Ga2AlP2N [#119] by PET-OMat-S (machine-learned potential) → compression modulus 95 GPa